First-principles data

elementary step Ir(CH2CHCH)(CO)3* + * → Ir(CO)3* + CH2CHCH* on Ir(100) / r2SCAN+rVV10//rev-vdW-DF2 (remark: the same calculation in rev-vdW-DF2 missed its lab check) / activation barrier from the adsorbed reactant: 0.13 eV
CH3CHCHC(ads) → CH2CHCHC(ads) + H(ads) on the Rh(100) surface / r2SCAN+rVV10//rev-vdW-DF2 (remark: the same calculation in rev-vdW-DF2 missed its lab check) / activation barrier from the adsorbed reactant: 0.54 eV
loss of one I atom from adsorbed CH3CH2I to the Mo(110) surface, leaving C2H5* and I*, at a N(CH3)2 precoverage of 4.5 per nm², A = 1.12 nm² / r2SCAN+rVV10//rev-vdW-DF2 (remark: the same calculation in rev-vdW-DF2 missed its lab check on clean surfaces' barriers; the program warned about an electronic state; the layer rearranges into a higher form than its reference, and a lower one may exist; the barrier may be too low, as DFT didn't follow the whole path; the top lies below the separated reactants or products) / activation barrier from the adsorbed reactant: -0.05 eV
dissociation of adsorbed H2O to adsorbed OH and H on Ru(0001) with 2.5 preadsorbed acetylacetonate ligands per nm², 1.59 nm² cell, acac: acetylacetonate / r2SCAN+rVV10//rev-vdW-DF2 (remark: the same calculation in rev-vdW-DF2 missed its lab check on clean surfaces' barriers) / activation barrier from the adsorbed reactant: 1.56 eV / reverse activation barrier from the separately adsorbed products: 1.54 eV